compound; case; theory; remark; standard deviation of the complete electron paramagnetic resonance line shape from hyperfine coupling to indium, gallium and hydrogen nuclei [mT]; second-moment width √M_2 of the full In, Ga and H ESR hyperfine envelope omitting the nucleus with the largest share of M_2 [mT]; spin participation ratio (as a fraction of a cell of about 170 atoms)
low-density amorphous InGaZnO4 (5.53 g/cm³); "interstitial H (charge 0; as H on metal; nearest metals In at 2.1 Å, In at 2.7 Å, In at 2.8 Å, Zn at 3.0 Å and In at 3.4 Å)"; HSE06 on r²SCAN geometries; "not checked against measurements; a learned potential made the glass; this form is never the stable one in HSE06"; 32.8; 20.7; 0.016